Simulation summary

According to r2SCAN+rVV10, AgLaSnTe₃ (P2₁/m) has a Vzz(Ag) of 1.98 ×10²¹ V/m², an EFG asymmetry parameter η at the Ag site of 0.27, a Vzz(La) of -5.11 ×10²¹ V/m², an EFG asymmetry parameter η at the La site of 0.58, a size of the La NMR quadrupolar coupling CQ of 25.4 MHz and a La NQR frequency ν_NQR (highest line) of 5.26 MHz.

According to r²SCAN, CuHfZn₂ (Cmcm) has a Vzz(Hf) of 4.98 ×10²¹ V/m², an EFG asymmetry parameter η at the Hf site of 0.79, a size of the Hf NMR quadrupolar coupling CQ of 405 MHz, a Hf NQR frequency ν_NQR (highest line) of 81.1 MHz, a Vzz(Cu) of 1.18 ×10²¹ V/m² and an EFG asymmetry parameter η at the Cu site of 0.03.

According to r²SCAN, Y3RhPd2InSn2 (Amm2) has a Vzz(In) of -6.27 ×10²¹ V/m², an EFG asymmetry parameter η at the In site of 0.46, a size of the In NMR quadrupolar coupling CQ of 117 MHz, an In NQR frequency ν_NQR (highest line) of 19.2 MHz, a Vzz(Sn) of -5.20 ×10²¹ V/m² and an EFG asymmetry parameter η at the Sn site of 0.35.

At the r²SCAN level, AlB₂MnV (Amm2) shows a Vzz(V) of 2.40 ×10²¹ V/m², an EFG asymmetry parameter η at the V site of 0.34, a size of the V NMR quadrupolar coupling CQ of 3.02 MHz, a V NQR frequency ν_NQR (highest line) of 0.640 MHz, a Vzz(Mn) of 0.42 ×10²¹ V/m² and an EFG asymmetry parameter η at the Mn site of 0.29.

At the r²SCAN level, BiInPd₆ (P4/mmm) shows a Vzz(In) of 0.35 ×10²¹ V/m², an EFG asymmetry parameter η at the In site of 0.00, a size of the In NMR quadrupolar coupling CQ of 6.48 MHz, an In NQR frequency ν_NQR (highest line) of 1.08 MHz, a Vzz(Bi) of 2.05 ×10²¹ V/m² and an EFG asymmetry parameter η at the Bi site of 0.00.

According to r²SCAN, GaMg₃Sr₄ (P4/mmm) has a Vzz(Ga) of -2.07 ×10²¹ V/m², an EFG asymmetry parameter η at the Ga site of 0.00, a size of the Ga NMR quadrupolar coupling CQ of 8.57 MHz and a Ga NQR frequency ν_NQR (highest line) of 4.29 MHz.

At the r²SCAN level, AuC₂Hf₄ (Cmcm) shows a Vzz(C) of -0.16 ×10²¹ V/m² and an EFG asymmetry parameter η at the C site of 0.59.

At the r²SCAN level, AgZnZr (C2/m) shows a Vzz(Zr) of -5.22 ×10²¹ V/m², an EFG asymmetry parameter η at the Zr site of 0.74, a size of the Zr NMR quadrupolar coupling CQ of 22.2 MHz, a Zr NQR frequency ν_NQR (highest line) of 6.14 MHz, a Vzz(Ag) of 5.44 ×10²¹ V/m² and an EFG asymmetry parameter η at the Ag site of 0.79.

According to r²SCAN, Al₂InY (P4/mmm) has a Vzz(Y) of -0.86 ×10²¹ V/m², an EFG asymmetry parameter η at the Y site of 0.00, a Vzz(In) of 10.2 ×10²¹ V/m², an EFG asymmetry parameter η at the In site of 0.00, a size of the In NMR quadrupolar coupling CQ of 190 MHz and an In NQR frequency ν_NQR (highest line) of 31.6 MHz.

At the r²SCAN level, Au₅Ba (P6/mmm) shows a Vzz(Ba) of 11.8 ×10²¹ V/m², an EFG asymmetry parameter η at the Ba site of 0.00, a size of the Ba NMR quadrupolar coupling CQ of 67.3 MHz and a Ba NQR frequency ν_NQR (highest line) of 33.7 MHz.

According to r²SCAN, F₉Mg₂Rb₃Sn (P3̄m1) has a Vzz(Mg) of 0.142 ×10²¹ V/m², an EFG asymmetry parameter η at the Mg site of 0.00, a size of the Mg NMR quadrupolar coupling CQ of 0.684 MHz, a Mg NQR frequency ν_NQR (highest line) of 0.205 MHz, a Vzz(Sn) of -2.10 ×10²¹ V/m² and an EFG asymmetry parameter η at the Sn site of 0.00.

At the r²SCAN level, MgO₆Pb₂Te (R3̄) shows a Vzz(Te) of 0.137 ×10²¹ V/m², an EFG asymmetry parameter η at the Te site of 0.00, a Vzz(O) of 9.91 ×10²¹ V/m², an EFG asymmetry parameter η at the O site of 0.01, a size of the O NMR quadrupolar coupling CQ of 6.13 MHz and an O NQR frequency ν_NQR (highest line) of 1.84 MHz.

At the r2SCAN+rVV10 level, Br₁₈K₂SnTa₆ (R3̄) shows a Vzz(Ta) of -13.5 ×10²¹ V/m², an EFG asymmetry parameter η at the Ta site of 0.05, a size of the Ta NMR quadrupolar coupling CQ of 1038 MHz and a Ta NQR frequency ν_NQR (highest line) of 222 MHz.

According to r2SCAN+U, GaIn₂O₆V (R3) has a Vzz(Ga) of 1.47 ×10²¹ V/m², an EFG asymmetry parameter η at the Ga site of 0.00, a size of the Ga NMR quadrupolar coupling CQ of 6.09 MHz, a Ga NQR frequency ν_NQR (highest line) of 3.05 MHz, a Vzz(V) of 8.43 ×10²¹ V/m² and an EFG asymmetry parameter η at the V site of 0.01.

At the r²SCAN level, B₂CrRu₅Sc₂ (P4/mbm) shows a Vzz(Sc) of 2.36 ×10²¹ V/m², an EFG asymmetry parameter η at the Sc site of 0.98, a size of the Sc NMR quadrupolar coupling CQ of 12.5 MHz, a Sc NQR frequency ν_NQR (highest line) of 2.41 MHz, a Vzz(Cr) of -0.81 ×10²¹ V/m² and an EFG asymmetry parameter η at the Cr site of 0.00.

At the r2SCAN+rVV10 level, BaCuTe2Se4 (I-42m) shows a Vzz(Ba) of -2.50 ×10²¹ V/m², an EFG asymmetry parameter η at the Ba site of 0.00, a size of the Ba NMR quadrupolar coupling CQ of 14.2 MHz, a Ba NQR frequency ν_NQR (highest line) of 7.12 MHz, a Vzz(Cu) of -1.03 ×10²¹ V/m² and an EFG asymmetry parameter η at the Cu site of 0.00.

According to r²SCAN, MnPdSi (Pnma) has a Vzz(Mn) of -0.98 ×10²¹ V/m², an EFG asymmetry parameter η at the Mn site of 0.24, a size of the Mn NMR quadrupolar coupling CQ of 7.82 MHz, a Mn NQR frequency ν_NQR (highest line) of 2.32 MHz, a Vzz(Pd) of -1.41 ×10²¹ V/m² and an EFG asymmetry parameter η at the Pd site of 0.41.

According to r2SCAN+rVV10, Cd₃Ge₂K₂S₈ (C2) has a Vzz(K) of 0.50 ×10²¹ V/m², an EFG asymmetry parameter η at the K site of 0.80, a size of the K NMR quadrupolar coupling CQ of 0.724 MHz, a K NQR frequency ν_NQR (highest line) of 0.399 MHz, a Vzz(Ge) of 2.79 ×10²¹ V/m² and an EFG asymmetry parameter η at the Ge site of 0.94.

According to r²SCAN, AlTaV₂ (P4/mmm) has a Vzz(Ta) of -16.2 ×10²¹ V/m², an EFG asymmetry parameter η at the Ta site of 0.00, a size of the Ta NMR quadrupolar coupling CQ of 1239 MHz, a Ta NQR frequency ν_NQR (highest line) of 266 MHz, a Vzz(V) of -2.85 ×10²¹ V/m² and an EFG asymmetry parameter η at the V site of 0.90.

At the r²SCAN level, HfVGa (Imma) shows a Vzz(Hf) of -10.2 ×10²¹ V/m², an EFG asymmetry parameter η at the Hf site of 0.25, a size of the Hf NMR quadrupolar coupling CQ of 827 MHz, a Hf NQR frequency ν_NQR (highest line) of 176 MHz, a Vzz(V) of -2.33 ×10²¹ V/m² and an EFG asymmetry parameter η at the V site of 0.32.

According to r²SCAN, Cu₄Ge₄YZr₂ (Immm) has a Vzz(Y) of -0.42 ×10²¹ V/m², an EFG asymmetry parameter η at the Y site of 0.46, a Vzz(Zr) of 3.67 ×10²¹ V/m², an EFG asymmetry parameter η at the Zr site of 0.45, a size of the Zr NMR quadrupolar coupling CQ of 15.6 MHz and a Zr NQR frequency ν_NQR (highest line) of 4.52 MHz.

According to r²SCAN, PRhSc (P6̄2m) has a Vzz(Sc) of -0.86 ×10²¹ V/m², an EFG asymmetry parameter η at the Sc site of 0.86, a size of the Sc NMR quadrupolar coupling CQ of 4.56 MHz, a Sc NQR frequency ν_NQR (highest line) of 0.899 MHz, a Vzz(Rh) of -2.90 ×10²¹ V/m² and an EFG asymmetry parameter η at the Rh site of 0.81.

According to r2SCAN+rVV10, Ba₆I₃RhSe₂ (C2/m) has a Vzz(Rh) of -12.6 ×10²¹ V/m², an EFG asymmetry parameter η at the Rh site of 0.70, a Vzz(Se) of 1.84 ×10²¹ V/m² and an EFG asymmetry parameter η at the Se site of 0.43.

At the r²SCAN level, Na2Rh2US6 (C2/m) shows a Vzz(Na) of -0.78 ×10²¹ V/m², an EFG asymmetry parameter η at the Na site of 0.30, a size of the Na NMR quadrupolar coupling CQ of 1.95 MHz, a Na NQR frequency ν_NQR (highest line) of 0.990 MHz, a Vzz(Rh) of -0.96 ×10²¹ V/m² and an EFG asymmetry parameter η at the Rh site of 0.25.